First-principles data

Ge–N bond-breaking step in wet etching of surface-oxidized germanium nitride by aqueous HF with H3O⁺ (GeF3-NHGe(OH)3 cluster), explicit solvation by 3 extra waters, 1 molar etchant in preassociated form, associative channel by ωB97M-V/C-PCM//B3LYP-D4 (remark: this method missed its lab check; in ωB97M-V/SMD it lies below a neighboring minimum, so is no barrier from that side) -> Gibbs energy of the first transition state relative to the separated reactants (Ge-O forms, 25 °C) 33.6 kJ/mol
hydrolysis of the Si–O bond of Si(OH)3-OH in aqueous solution, microsolvated by 2 additional waters, in pure water, associative channel by PBE0-D3(BJ)/SMD//B3LYP-D4 (remark: this method missed its lab check; in ωB97M-V/SMD it lies below a neighboring minimum, so is no barrier from that side) -> Gibbs energy of the first transition state relative to the separated reactants (Si-O forms and 2 H transfers, 25 °C) 87.5 kJ/mol, Gibbs energy of the second transition state relative to the separated reactants (Si-O breaks and 2 H transfers, 25 °C) 88.1 kJ/mol
the aqueous cleavage of the Ti-O bond of Ti(OH)3-OTi(OH)3 (a cluster model of TiO2) by HO2⁻ (keeping its O-O bond), 3 further explicit waters, etchant at 1 mol/L, a path on which the metal first binds the new group by PBE0-D3(BJ)/SMD//B3LYP-D4 (remark: this method missed its lab check; includes the metal's uptake of water; the metal may hold too few waters; forms with a further bridge, which can be much lower, were left out) -> Gibbs energy of the first transition state relative to the separated reactants (Ti-O forms, 25 °C) -19.8 kJ/mol, Gibbs energy of the first intermediate relative to the separated reactants (with the bond whole and a new group other than water on the metal, 25 °C) -20.9 kJ/mol
reaction SiF3-SiH2F + OH⁻ (Si-Si cleavage, aqueous, Si cluster model), associative pathway, 3 additional explicit waters, etchant concentration 1 mol/L by ωB97M-V/C-PCM//B3LYP-D4 (remark: this method missed its lab check; no saddle was found, so a constrained structure stands in for it) -> Gibbs energy of the first transition state relative to the separated reactants (Si-O forms, 25 °C) 36.4 kJ/mol
the aqueous cleavage of the Ge-O bond of GeH(SiH3)2-OH (a cluster model of SiGe) by F⁻, 3 further explicit waters, etchant at 1 mol/L, associative path by ωB97M-V/C-PCM//B3LYP-D4 (remark: this method missed its lab check; no saddle was found, so a constrained structure stands in for it) -> Gibbs energy of the first transition state relative to the separated reactants (Ge-F forms, 25 °C) 56.1 kJ/mol
reaction Si(SiH3)F2-SiH3 + OH⁻ (Si-Si cleavage, aqueous, Si cluster model), no further explicit waters, etchant at 1 mol/L, associative path by DLPNO-CCSD(T)/CBS//B3LYP-D4 plus ωB97M-V/SMD solvation (remark: this method missed its lab check; no saddle was found, so a constrained structure stands in for it; with so few waters the separated reactants lie too high, so the etchant seems too reactive) -> Gibbs energy of the first transition state relative to the separated reactants (Si-O forms, 25 °C) 20.4 kJ/mol
aqueous reaction Si(NH2)3-N(SiH3)2 + NH2O⁻ (Si–N scission, SiN_x cluster model), associative pathway, 3 additional explicit waters, etchant concentration 1 mol/L by r2SCAN-D4/SMD//B3LYP-D4 (remark: this method missed its lab check; no saddle was found, so a constrained structure stands in for it) -> Gibbs energy of the first transition state relative to the separated reactants (Si-O forms, 25 °C) 39.9 kJ/mol
breaking of the Si-O bond of SiF2-O in ring SiF2O(SiH2O) (strained SiO2 cluster) by water, with H3PO4 assisting, in aqueous solution, associative pathway, 3 additional explicit waters, etchant concentration 1 mol/L by ωB97M-V/C-PCM//B3LYP-D4 (remark: this method missed its lab check; no saddle was found, so a constrained structure stands in for it; in ωB97M-V/SMD it lies below a neighboring minimum, so is no barrier from that side) -> Gibbs energy of the first transition state relative to the separated reactants (Si-O forms, 25 °C) 25.0 kJ/mol
Si-H bond of Si(SiH3)F2-H, a model cluster for silicon, oxidized by aqueous peroxyacetic acid in the presence of HF, 1 mol dm⁻³ preassociated etchant, 3 further water molecules treated explicitly, oxidation in more than one elementary step by ωB97M-V/SMD//B3LYP-D4 (remark: this method missed its lab check; in ωB97M-V/SMD it lies below a neighboring minimum, so is no barrier from that side) -> Gibbs energy of the first transition state relative to the separated reactants (Si-O forms and 3 H transfers, 25 °C) 35.6 kJ/mol
Y–O cleavage reaction Y(OH)2(H2O)–OSi(OH)3 + H2O2 in water (yttrium silicate cluster model, O–O bond unbroken), microsolvated by 3 extra waters, 1 mol/L etchant, metal binds the entering ligand first by LC-ωPBE-D3(BJ)/SMD//B3LYP-D4 (remark: this method missed its lab check; includes the metal's uptake of water; the metal may hold too few waters; forms with a further bridge, which can be much lower, were left out) -> Gibbs energy of the first transition state relative to the separated reactants (Y-O forms and H transfer, 25 °C) -26.1 kJ/mol, Gibbs energy of the intermediate relative to the separated reactants (with the bond whole and a new group other than water on the metal, 25 °C) -53.4 kJ/mol, Gibbs energy of the second transition state relative to the separated reactants (Y-O breaks, 25 °C) -18.2 kJ/mol, Gibbs energy of the product complex relative to the separated reactants (25 °C) -31.6 kJ/mol
reaction of water with Si(OH)3–CH2SiH3 (model compound for SiC or SiCO) that cleaves the Si–C linkage in aqueous solution, microsolvated by 6 additional waters, in pure water, associative channel by ωB97M-V/C-PCM//B3LYP-D4 (remark: this method missed its lab check; in ωB97M-V/SMD it lies below a neighboring minimum, so is no barrier from that side) -> Gibbs energy of the first transition state relative to the separated reactants (Si-O forms, 25 °C) 60.3 kJ/mol
Hf–O bond-breaking reaction in the etching of HfO2 by aqueous HF2⁻ with NH4⁺, modeled by the Hf(OH)3-OHf(OH)3 cluster, via initial addition of the incoming ligand to the metal, 1 M etchant as a preformed complex, 3 added explicit waters by ωB97M-V/C-PCM//B3LYP-D4 (remark: this method missed its lab check; no saddle was found, so a constrained structure stands in for it; includes the metal's uptake of water; the metal may hold too few waters; forms with a further bridge, which can be much lower, were left out) -> Gibbs energy of the first transition state relative to the separated reactants (Hf-F forms, 25 °C) -109.4 kJ/mol
the aqueous cleavage of the Si-Br bond of Si(SiH3)3-Br (a cluster model of silicon after a halogen's etch) by water, 4 further explicit waters, in pure water, associative path by ωB97M-V/C-PCM//B3LYP-D4 (remark: this method missed its lab check; no saddle was found, so a constrained structure stands in for it) -> Gibbs energy of the first transition state relative to the separated reactants (Si-O forms, 25 °C) 43.1 kJ/mol
aqueous GeH2(OH)-SeGeH3 + HCl reaction (Ge–Se cleavage, GeSe cluster model), explicit solvation by 3 extra waters, 1 molar etchant in preassociated form, associative channel by ωB97M-V/SMD//B3LYP-D4 (remark: this method missed its lab check; no saddle was found, so a constrained structure stands in for it) -> Gibbs energy of the first transition state relative to the separated reactants (Ge-Cl forms, 25 °C) 47.0 kJ/mol
aqueous cleavage of the Si-O bond of Si(OH)3-OAl(OH)3⁻ (a cluster model of a silicate of Al) by water (helped by H3PO4), associative pathway, 3 additional explicit waters, etchant concentration 1 mol/L by LC-ωPBE-D3(BJ)/SMD//B3LYP-D4 (remark: this method missed its lab check; in ωB97M-V/SMD it lies below a neighboring minimum, so is no barrier from that side; includes the metal's uptake of water; the metal may hold too few waters; forms with a further bridge, which can be much lower, were left out) -> Gibbs energy of the first transition state relative to the separated reactants (Si-O forms and H transfer, 25 °C) 49.8 kJ/mol, Gibbs energy of the second transition state relative to the separated reactants (H transfer, 25 °C) 42.9 kJ/mol
hydrolytic cleavage of the silicon–nitrogen bond of the SiCN model compound Si(CH3)2(NH2)-NHSiH3 by H2O in an aqueous medium, microsolvated by 3 additional waters, in pure water, associative channel by PBE0-D3(BJ)/SMD//B3LYP-D4 (remark: this method missed its lab check; no saddle was found, so a constrained structure stands in for it) -> Gibbs energy of the first transition state relative to the separated reactants (Si-O forms, 25 °C) 79.5 kJ/mol
the aqueous cleavage of the Si-O bond of Si(OSiH3)3-OSiH3 (a cluster model of SiO2) by H3PO4, 3 further explicit waters, etchant at 1 mol/L, associative path by r2SCAN-D4/SMD//B3LYP-D4 (remark: this method missed its lab check) -> Gibbs energy of the first transition state relative to the separated reactants (Si-O forms, 25 °C) 61.0 kJ/mol, Gibbs energy of the first intermediate relative to the separated reactants (adduct, 25 °C) 51.8 kJ/mol